formula	symmetry	case	functional	remark	result
Ba2HfO4	I4/mmm	-	PBE	-	average volume per atom 17.1 A^3/atom
PbSn9	C2	at 2 GPa	PBEsol	doubtful: the k-mesh, or the interpolation on it, may be too coarse	lattice parameter a 10.31 Å; b 8.284 Å; c-axis lattice parameter 6.198 Å
Sr2TiCrO6	P4/mmm	-	PET-OMat-S (machine-learned potential)	-	polycrystalline shear modulus in the Voigt-Reuss-Hill approximation 92.42 GPa; isotropic Young's modulus in the Voigt–Reuss–Hill (VRH) scheme 231.8 GPa; stiffness matrix element C11 262.7 GPa; stiffness matrix element C12 111.8 GPa; stiffness matrix element C13 106.8 GPa; stiffness matrix element C33 238.4 GPa
In2SeS	R3m	+2.25% shear strain between [1-100] and [0001]	PBE+D3(BJ)	-	computed E_gap 0.48 eV
Co3NiCu4	C2	-	PW91	-	density of states N(E) averaged over approximately EF ± 0.2 eV 1.015 states/eV per atom; electron spin polarization in an energy window around EF -68.79 %; maximum site-projected spin moment 1.595 Bohr magnetons
cubic ZrO2	Fm-3m	at 1.5 GPa	PBE	-	softest optical mode frequency at q = 0 (negative if unstable) 227.0 cm⁻¹
Ta2NbCN2	Imm2	-	PBE	-	average volume per atom 11.8 A^3/atom
La2V2O9	C2/m	-	PET-OMat-S (machine-learned potential)	-	average volume per atom 13.7 A^3/atom